{"compound": "AlTaO₄", "space_group": "Cmmm, no. 65", "method": "DFT (PBE)", "effective mass of electrons [m0]": 0.87}
{"compound": "BiSbSeTe2", "system": "sheet", "method": "PBE+D3(BJ)", "effective mass of electrons [m0]": 0.10}
{"compound": "Cd3ZnTe3Se", "space_group": "Amm2", "method": "DFT (PBEsol)", "effective mass of electrons [m0]": 0.06}
{"compound": "Sn2GeSe6", "space_group": "C2/m", "method": "r2SCAN+rVV10", "remark": "doubtful: the gap is so narrow that the bands may be inverted", "effective mass of electrons [m0]": 0.23}
{"compound": "Cs2Li2BrCl3", "space_group": "P-4m2", "method": "DFT (PBE)", "effective mass of electrons [m0]": 0.41}
{"compound": "Ge2SSe", "space_group": "P21/m", "system": "sheet, 1 layer", "method": "rev-vdW-DF2", "effective mass of electrons [m0]": 0.28}
{"compound": "LaScTa₂O₈", "space_group": "I4̄, no. 82", "method": "DFT (PBE)", "remark": "doubtful", "effective mass of electrons [m0]": 2.53}
{"compound": "Al₅P₂As₃", "space_group": "R3m, no. 160", "method": "DFT (PBEsol)", "effective mass of electrons [m0]": 0.32}
{"compound": "3R-MoSe₂", "system": "2D form, layer count 2", "method": "PBE+D3(BJ)", "effective mass of electrons [m0]": 0.69}
{"compound": "Pb₂GeSiO₈", "space_group": "C2/m, no. 12", "method": "DFT-LDA", "remark": "doubtful: the gap is so narrow that the bands may be inverted", "effective mass of electrons [m0]": 0.27}
{"compound": "Sn3V2O8", "space_group": "C2", "system": "sheet, 2 layers", "method": "rev-vdW-DF2", "effective mass of electrons [m0]": 2.59}
{"compound": "CsRbSnBr2Cl4", "space_group": "I-4m2", "method": "rev-vdW-DF2", "effective mass of electrons [m0]": 0.51}
{"compound": "Ba₃SrSc₂Nb₂O₁₂", "space_group": "P4mm, no. 99", "method": "DFT-LDA", "remark": "doubtful", "effective mass of electrons [m0]": 0.41}
{"compound": "Cd3HgZnTe5", "space_group": "Cm", "method": "PBE+D3(BJ)", "effective mass of electrons [m0]": 0.04}
{"compound": "S", "space_group": "P3₂21, no. 154", "method": "rev-vdW-DF2", "effective mass of electrons [m0]": 1.28}
{"compound": "Ga₁₀P₈SbAs", "space_group": "Pm, no. 6", "method": "RPBE", "effective mass of electrons [m0]": 0.11}
{"compound": "SiGeCO2", "space_group": "C2221", "method": "optB88-vdW", "effective mass of electrons [m0]": 0.53}
{"compound": "Si₆SnC₅", "space_group": "P31m, no. 157", "method": "GLLB-SC", "effective mass of electrons [m0]": 0.45}
{"compound": "TlBiF₄", "space_group": "P4̄2₁m, no. 113", "method": "mBJ", "remark": "doubtful", "effective mass of electrons [m0]": 0.93}
{"compound": "SrPbHfTiO6", "space_group": "I-4", "method": "mBJ", "remark": "doubtful", "effective mass of electrons [m0]": 1.12}
{"compound": "Al₃GaSb₂As₂", "space_group": "Cmm2, no. 35", "method": "revPBE", "remark": "doubtful", "effective mass of electrons [m0]": 0.12}
{"compound": "LuVAs₂Cl₂", "space_group": "Pm, no. 6", "method": "vdW-DF-C09", "remark": "doubtful", "effective mass of electrons [m0]": 1.81}
{"compound": "4H-SnS₂", "space_group": "P6₃mc, no. 186", "method": "DFT-LDA", "effective mass of electrons [m0]": 0.34}
{"compound": "2H-WTe₂", "system": "2D form, 1L nanosheet", "method": "SCAN", "effective mass of electrons [m0]": 0.29}